We ran r²SCAN on CsC2N5 (space group C2/c) and found that its energy separation between the two highest valence bands is 0.10 eV.

When Ga2RbCsBr8 (space group No. 148) is calculated with r²SCAN+rVV10, the energy separation between the two highest valence bands is 0.00 eV.

When C7H9AgF4O4S2 (space group P-1) is calculated with r²SCAN+rVV10, the energy separation between the two highest valence bands is 0.29 eV.

When Na2AgPmBr6 (space group R3) is calculated with r²SCAN+rVV10, the energy separation between the two highest valence bands is 0.00 eV.

When BaAlSi5O2N7 (space group P1) is calculated with r²SCAN, the energy separation between the two highest valence bands is 0.58 eV.

When Y2HfO5 (space group C2/c) is calculated with r²SCAN, the energy separation between the two highest valence bands is 0.00 eV.

We ran r²SCAN+rVV10 on FrNdCdSe3 (space group Cmcm) and found that its energy separation between the two highest valence bands is 0.00 eV.

We ran r²SCAN+rVV10 on PbKCsCl4 (space group No. 107) and found that its energy separation between the two highest valence bands is 1.43 eV.

When YLi3Se3 (space group No. 148) is calculated with r²SCAN, the energy separation between the two highest valence bands is 0.07 eV.

We ran r²SCAN+rVV10 on Mg2BrCl3 (space group R-3m) and found that its energy separation between the two highest valence bands is 0.07 eV.

When C14H12N2O4SZn (space group No. 2) is calculated with r²SCAN+rVV10, the energy separation between the two highest valence bands is 0.09 eV.

When SrBaPH (space group No. 38) is calculated with r²SCAN+rVV10, the energy separation between the two highest valence bands is 0.34 eV.

When tin selenohypodiphosphate (space group No. 7) is calculated with r²SCAN+rVV10, the energy separation between the two highest valence bands is 0.00 eV.

We ran r²SCAN+rVV10 on AuPCl4 (space group P21/c) and found that its energy separation between the two highest valence bands is 0.00 eV.

When AlGaLi2S4 (space group No. 82) is calculated with r²SCAN, the energy separation between the two highest valence bands is 0.11 eV.

When ThNd2S5 (space group No. 62) is calculated with r²SCAN, the energy separation between the two highest valence bands is 0.00 eV.

When C38H30N2O2 (space group No. 2) is calculated with r²SCAN+rVV10, the energy separation between the two highest valence bands is 0.00 eV.

When Bi2ZnPtO6 (space group P21/c) is calculated with r²SCAN, the energy separation between the two highest valence bands is 0.00 eV.

When Zn2PbK2Se4 (space group No. 12) is calculated with r²SCAN+rVV10, the energy separation between the two highest valence bands is 0.85 eV.

We ran r²SCAN+rVV10 on FrAs4O6I (space group No. 191) and found that its energy separation between the two highest valence bands is 1.06 eV.

We ran r²SCAN on USr3N4 (space group No. 13) and found that its energy separation between the two highest valence bands is 0.00 eV.

We ran r²SCAN on Ag2ThF6 (space group Immm) and found that its energy separation between the two highest valence bands is 0.03 eV.

When V2MgK2O7 (space group No. 136) is calculated with r²SCAN, the energy separation between the two highest valence bands is 0.00 eV.

When Ga5AgSe8 (space group No. 111) is calculated with r²SCAN+rVV10, the energy separation between the two highest valence bands is 0.00 eV.

When HgYRbS3 (space group No. 63) is calculated with r²SCAN+rVV10, the energy separation between the two highest valence bands is 0.00 eV.

We ran r²SCAN+rVV10 on CdTbCsTe3 (space group No. 63) and found that its energy separation between the two highest valence bands is 0.05 eV.

When C15H17ClN2O (space group No. 2) is calculated with r²SCAN+rVV10, the energy separation between the two highest valence bands is 0.40 eV.

When PON3H6 (space group No. 14) is calculated with r²SCAN+rVV10, the energy separation between the two highest valence bands is 0.00 eV.

We ran r²SCAN+rVV10 on C16H22La2O14P4 (space group No. 2) and found that its energy separation between the two highest valence bands is 0.18 eV.

When Al2Te3 (space group Cc) is calculated with r²SCAN+rVV10, the energy separation between the two highest valence bands is 0.39 eV.

When AlCaAtO6 (space group No. 163) is calculated with r²SCAN, the energy separation between the two highest valence bands is 0.00 eV.

We ran r²SCAN on tetragonal red lead and found that its energy separation between the two highest valence bands is 0.00 eV.